Formula  Space group  System  Theory  Remark  Substitution energy E_sub [eV]
A15 Mo3Al  -  Sn-for-Mo substitution (SnMo), sublattice concentration 1/24  HSE06  -  2.43
NiC4N2H8O4  C2/m  Cl-for-O substitution (ClO), sublattice concentration 1/8  vdW-DF  doubtful: it includes the strain energy of another functional's geometry  3.03